{"compound": "InGaZnO4 quenched into the amorphous state at 3 K ps⁻¹", "system": "O atom (bonded to 2 In and 2 Zn; 3.05 Å from the defect) at interstitial H (charge -1; as a hydroxyl; nearest metals In at 2.5 Å, Zn at 2.6 Å, In at 2.6 Å, Ga at 2.8 Å and Zn at 2.8 Å)", "method": "DFT (r2SCAN)", "remark": "such values missed their lab check; a learned potential made the glass; it may ionize in a larger cell; metals trap two of the electrons, and in HSE06 such forms are almost never as stable as charge +1", "quadrupole coupling C_Q of ¹⁷O [MHz]": -1.64, "field-gradient asymmetry η": 0.16}